First-principles data

clean (0001)-oriented β-Si<sub>3</sub>N<sub>4</sub> surface, etch step Br2(g) → Br (on 1 N and 1 Si) + Br (on 1 Si) (Br2 breaking its Br-Br bond), 1.50 nm² slab model; RPBE//r²SCAN+rVV10 (remark: not checked against measurements; the surface is metastable, as it has a lower form); adsorption energy of the pre-reaction complex (negative if exothermic) -0.74 eV; reaction energy from separated reactants to product -0.69 eV; energy change for the same dissociation from isolated reactants to the lowest-energy product found, in any bonding arrangement -1.19 eV
SiO<sub>2</sub>(101) surface (α-cristobalite) bearing 4.9 OH/nm² as single silanols, reaction O-Co(C5H5)* + MeOH → O-Co(OMe)* + CpH (co-reactant's ligand exchange; following O-H* + CoCp2 → O-Co(C5H5)* + CpH; the grafted Co is bonded to one O and one OH of the surface), lateral cell area of 1.63 nm²; HSE06-D3(BJ)//r²SCAN+rVV10 (remark: not checked against measurements; its electronic state is in doubt; the reference surface isn't in its lowest form; the reference surface relaxed to a lower form); precursor-state adsorption energy before reaction (negative = bound) -0.56 eV
GaN(0001)-2×2, N adatom structure, H-covered, reaction Mg(C5H5)2(g) + H* → MgC5H5* + C5H6(g) (exchange with a surface group; the molecule's C atom bonds to the surface group's H atom, and the rest of the molecule stays on the surface) at a surface N adatom, lateral cell area of 1.05 nm²; r²SCAN+rVV10 (remark: not checked against measurements; a bond of the adsorbed molecule has already changed); precursor-state adsorption energy before reaction (negative = bound) -1.02 eV
clean MgO(100), ligand transfer O* + SOBr2 → O-SOBr* + Br*, which hands Br to a top Mg atom (originally bonded to 5 O), A = 1.41 nm² per surface cell; HSE06-D3(BJ)//r²SCAN+rVV10 (remark: not checked against measurements); adsorption energy of the unreacted molecule (negative = exothermic) -2.15 eV
(11-20)-oriented 4H-SiC with an otherwise H-saturated surface, reaction SiH2(g) + CH3* → CH2(SiH3)* (insertion in a surface bond) at a surface Si atom, H on an adjacent C atom, 1.07 nm² surface cell; rev-vdW-DF2//r²SCAN+rVV10 (remark: not checked against measurements); energy of adsorption of the unreacted species (exothermic taken as negative) -0.43 eV; reaction energy relative to the separated reactants -2.51 eV
bare InAs(110), etch step *In + *AsH2 + HBr(g) → *In-Br + AsH3(g) (HBr turning AsH2 into AsH3; once the site has reacted with 2 HBr), 1.57 nm² cell; rev-vdW-DF2//r²SCAN+rVV10 (remark: not checked against measurements); adsorption energy of the pre-reaction complex (negative if exothermic) -0.54 eV; energy of the separated products relative to the separated reactants -0.74 eV; reaction energy ΔE at the most favourable site found (isolated reactants to isolated products) -0.98 eV; reaction energy from separated reactants to adsorbed products -0.52 eV
F-covered monoclinic ZrO<sub>2</sub>(-111), 18.0 F atoms/nm², ligand transfer F* + TiCl4 → Cl* + TiFCl3, which hands Cl to a top Zr atom (originally bonded to 5 F and 3 O; already with 2 Cl in place of as many F), A = 1.33 nm² per surface cell; rev-vdW-DF2//r²SCAN+rVV10 (remark: not checked against measurements; other bonds change too; the starting surface has a lower form; the surface is metastable, as it has a lower form); adsorption energy of the unreacted molecule (negative = exothermic) -0.77 eV
Ge(110) capped by a monolayer of H, one on each topmost Ge, etch step Br2(g) → Br (on a further H) + Br (on the site's own Ge and its neighbour Ge), with the surface's Ge-Ge (the named bond) and Ge-Ge and Ge-H parted, which frees HBr (the first reaction of Br2 near the Ge-Ge back bond of (*Ge)(*GeH)GeBr2; once the site has reacted with 1 HBr), A = 1.36 nm² per surface cell; r²SCAN+rVV10 (remark: not checked against measurements); adsorption energy of the unreacted molecule (negative = exothermic) -0.49 eV; reaction energy from the separated reactants to the product -0.81 eV
Si(100)-(2×1):H with one H per dimer atom, etch step (*Si)2(*SiH)SiH + CF3(g) → (*Si)2(*SiH)Si• + CHF3(g) (CF3• taking H), 1.18 nm² slab model; rev-vdW-DF2//r²SCAN+rVV10 (remark: not checked against measurements); adsorption energy of the pre-reaction complex (negative if exothermic) -0.15 eV; energy of the separated products relative to the separated reactants -1.21 eV; reaction energy from separated reactants to adsorbed products -1.38 eV; desorption energy of the gas-phase product 0.18 eV
hydroxylated α-phase Al<sub>2</sub>O<sub>3</sub>(0001) at 5.1 terminal plus 5.1 bridging OH per nm², reaction O-H* + GaMe3 → O-GaMe2* + CH4 (first ligand exchange), lateral cell size 1.37 nm²; RPBE//r²SCAN+rVV10 (remark: not checked against measurements); energy of adsorption of the unreacted species (exothermic taken as negative) 0.20 eV; energy of the separated products relative to the separated reactants -1.09 eV; ΔE<sub>rxn</sub> (separated reactants → separated products, best site found) -1.44 eV; reaction energy from isolated reactants to adsorbed products (before desorption) -1.10 eV
LiF (100), ligand transfer F* + Al(C2H5)3 → C2H5* + AlF(C2H5)2, which hands C2H5 to a top Li atom (originally bonded to 5 F), A = 1.18 nm² per surface cell; r²SCAN+rVV10 (remark: not checked against measurements); adsorption energy of the unreacted molecule (negative = exothermic) -1.24 eV; net reaction energy including product desorption, relative to the separated reactants 1.60 eV; reaction energy from the separated reactants to the adsorbed products, before desorption 0.75 eV; product desorption energy 0.84 eV
ScF3(100) at its fivefold site, ligand transfer F* + SiCl3(CH3) → Cl* + SiFCl2(CH3), which hands Cl to a top Sc atom (originally bonded to 5 F), 1.62 nm² cell; rev-vdW-DF2//r²SCAN+rVV10 (remark: not checked against measurements); adsorption energy of the unreacted molecule (negative = exothermic) -0.64 eV; net reaction energy including product desorption, relative to the separated reactants -0.34 eV; reaction energy from the separated reactants to the adsorbed products, before desorption -0.69 eV; product desorption energy 0.36 eV
clean InP(110), etch step CCl4(g) → CCl3 (near the surface, with no covalent bond to it) + Cl (on 1 In) (CCl4 breaking its C-Cl bond), A = 1.47 nm² per surface cell; RPBE//r²SCAN+rVV10 (remark: not checked against measurements); adsorption energy of the unreacted molecule (negative = exothermic) 0.33 eV; reaction energy from the separated reactants to the product 0.80 eV
bare GaAs (001) face with the α variant of the centered 4×4 reconstruction, reaction CCl4(g) → CCl3* + Cl* (dissociative adsorption; CCl3 goes to the As atom and Cl to the Ga atom) at the two atoms of one dimer (bare Ga and bare As), central dimer of the block, 1.28 nm² surface cell; rev-vdW-DF2//r²SCAN+rVV10 (remark: not checked against measurements); precursor-state adsorption energy before reaction (negative = bound) -0.51 eV; reaction energy relative to the separated reactants -1.64 eV
InN (000-1) face covered with adsorbed hydrogen, reaction Ga(C2H5)3(g) + H* → Ga(C2H5)2* + C2H6(g) (exchange with a surface group; the molecule's C atom bonds to the surface group's H atom, and the rest of the molecule stays on the surface) at a surface N atom, 3/4 ML H, 1.30 nm² supercell; RPBE//r²SCAN+rVV10 (remark: not checked against measurements); precursor-state adsorption energy before reaction (negative = bound) -0.24 eV; overall reaction energy, from separated reactants to separated products -0.24 eV; reaction energy from separated reactants to adsorbed products, before desorption -0.08 eV; desorption energy of the gaseous product -0.16 eV
Si0.5Ge0.5(100)-(2×1), with one Cl on each dimer atom, etch step (*Si)2SiCl2 + HCl(g) → (*Si)SiCl3 + *SiH (HCl breaking the Si-Si back bond; once the site has reacted with 1 Cl2), at the Si that starts bonded to Cl at 2.04, Cl at 2.06, Si at 2.33 and Si at 2.33 Å, whose 2.33 Å bond breaks, 1.22 nm² cell; HSE06-D3(BJ)//r²SCAN+rVV10 with a ωB97M-V cluster correction (remark: not checked against measurements; includes the strain of a crowded layer; one random arrangement of the alloy); adsorption energy of the pre-reaction complex (negative if exothermic) -0.17 eV; reaction energy from separated reactants to product -0.87 eV
amorphous Si<sub>2</sub>N<sub>2</sub>O with 1.7 × 10¹⁴ NH<sub>2</sub>/cm², 3.4 × 10¹⁴ OH/cm² and 3.4 × 10¹⁴ NH/cm², etch step (*NH)2(*O)Si(OH) + H2O(g) → (*NH)2Si(OH)2 + *OH (H2O breaking the Si-O back bond), fourfold-coordinated Si, initially 1.62/1.66 Å from its O neighbors and 1.70/1.73 Å from its N neighbors, 1.66 Å bond dissociates, 1.18 nm² simulation cell; rev-vdW-DF2//r²SCAN+rVV10 (remark: not checked against measurements; one patch of a glass that a learned potential made; one site of one small amorphous model; the surface is metastable, as it has a lower form); adsorption energy of the pre-reaction complex (negative if exothermic) -0.68 eV
bare Ir(111), reaction WF6 → WF5* + F* (dissociative adsorption), 1.02 nm² cell; r²SCAN+rVV10 (remark: not checked against measurements); precursor-state adsorption energy before reaction (negative = bound) -0.45 eV; reaction energy relative to the separated reactants -0.07 eV; reaction energy ΔE, separated reactants → product, at the most favorable site found -0.15 eV
clean TiN(100), reaction MeOH → OMe* + H* (dissociative adsorption), lateral cell area of 1.16 nm²; RPBE//r²SCAN+rVV10 (remark: not checked against measurements; its electronic state is in doubt); precursor-state adsorption energy before reaction (negative = bound) -0.13 eV; reaction energy relative to the separated reactants 0.00 eV; reaction energy ΔE, separated reactants → product, at the most favorable site found -0.41 eV
Sc-substituted bare GaN(10-10) (single Sc, nearest same-type top-layer site not bonded to the reaction site), reaction Ga(CH3)3(g) → Ga(CH3)2* + CH3* (dissociative adsorption; Ga(CH3)2 goes to the N atom and CH3 to the Ga atom) at two bonded surface atoms (bare Ga and bare N), lateral cell area of 1.32 nm²; HSE06-D3(BJ)//r²SCAN+rVV10 (remark: not checked against measurements); precursor-state adsorption energy before reaction (negative = bound) -2.20 eV; reaction energy relative to the separated reactants -2.70 eV
β-ZrF<sub>4</sub>(100) with one added ZrF<sub>4</sub> unit, ligand transfer F* + B(CH3)3 → CH3* + BF(CH3)2, which hands CH3 to the added Zr atom (originally bonded to 6 F), A = 1.54 nm² per surface cell; ωB97M-V//r²SCAN+rVV10 (remark: not checked against measurements); adsorption energy of the unreacted molecule (negative = exothermic) -0.31 eV; net reaction energy including product desorption, relative to the separated reactants 0.86 eV; reaction energy from the separated reactants to the adsorbed products, before desorption 0.16 eV; product desorption energy 0.69 eV